| formula | symmetry | system | theory | remark | result |
|---|---|---|---|---|---|
| ZnS | F-43m | O on S's site at the intrinsic stacking fault on (111), charge 0 | HSE06 on r²SCAN geometries | not checked against measurements | segregation energy at the site closest to the fault plane (negative = bound) -0.006 eV; minimum segregation energy among sites near the fault, negative if attractive -0.012 eV |
| Al on Si's site with added H near the interface of nitrided SiO2 on the polar faces of 4H-SiC | - | 5.8 Å into 4H-SiC from interface 1, Si face (0001) of 4H-SiC against nitrided SiO2 | HISS | one site in one model; the same calculation in HSE06 missed its lab check | +1/0 trap level above the valence band edge of 4H-SiC 0.29 eV; 0/-2 trap level above the valence band edge of 4H-SiC 3.08 eV |
| bilayer of a-Al2O3 on top of a-InGa3Zn2O8 | - | O atom (bonded to 2 Ga at 1.84 to 1.93 Å and 1 In at 2.16 Å; 1.5 Å from the defect's centre; 6.6 Å into the amorphous InGa3Zn2O8 from the interface) at an O vacancy (charge +2; 6.5 Å into the amorphous InGa3Zn2O8 from the interface) in a stack | HSE06 | one small model of the interface; includes a wider rearrangement of the stack; atoms move off their sites | ground-state IAO charge of O -0.78 e |
| silicon (110) passivated with hydrogen except at the sites involved | - | reaction Ge2H5* + H* → GeH2* + GeH4(g) (elimination from an adsorbed fragment; the group's GeH3 leaves with the other site's H, and its Ge atom bonds to that site) at two bonded surface atoms (Si-Ge2H5 and Si-H), simulation cell of area 1.25 nm² | r²SCAN+rVV10 | - | net change over the step in the simulation cell's out-of-plane dipole (positive outwards, initial surface to final surface, any gas-phase product removed) 0.07 e Å |
| free-standing (001) slab of polar orthorhombic (Pca21) Hf0.5Zr0.5O2 with 6 cation layers | - | P along c, Hf and Zr in alternate planes, 1×2 periodicity, 2 OH⁻ on the positive polar surface and 2 H⁺ on the negative polar surface, doping 2 In_Hf and 1 V_O per 53 Å², dopant sites in the top cation layer of the positive polar surface | r²SCAN+rVV10 | not checked against measurements; includes a lasting rearrangement of the host; sensitive to the arrangement of H; the k-mesh can miss a band edge | ionisation potential at the positive polar surface 7.41 eV; ionisation energy at the polarisation's negative face 5.76 eV; electron affinity χ of the positively poled surface 3.99 eV; EA (negative polar face) 2.34 eV; theoretical energy band gap (counting any surface states) 3.4 eV |
| gaseous RuH2(CO)2 | - | name: dicarbonyldihydridoruthenium | binary-encounter-Bethe (BEB) theory on G0W0 levels//ωB97X-D3(BJ) | not checked against measurements | total electron-impact ionization cross section at 10 eV 0.330 Å²; total electron-impact ionization cross section at 12 eV 1.06 Å²; total electron-impact ionization cross section at 15 eV 2.52 Å²; total electron-impact ionization cross section at 20 eV 5.25 Å²; total electron-impact ionization cross section at 30 eV 9.26 Å²; total electron-impact ionization cross section at 50 eV 12.6 Å² |
| densified form of amorphous SiO2 | - | reaction Si-O + NH3 → Si-NH2 + H-O of one molecule with one Si-O bond, scission of a representative 1.62 Å bond, with 4 O around the attacked silicon and 2 Si subtending 125° at the leaving oxygen | r²SCAN+rVV10 | this method missed its lab check on reaction energies; the glass is a bond-switching model; other bonds change too | energy of reaction from the separated gas molecule and glass, negative when energetically favored 1.26 eV |
| CH3OH on Mo(110) in the presence of preadsorbed acac (2.3 ligands/nm²) | - | 1.75 nm² cell, acac: acetylacetonate | rev-vdW-DF2 | the layer has a lower arrangement that the search missed | shortest O-Mo distance (adsorbate O, surface Mo) 2.30 Å; intramolecular C–H bond length of the adsorbed species 1.10 Å; intramolecular C–O bond length of the adsorbed species 1.45 Å; intramolecular O–H bond length of the adsorbed species 1.00 Å |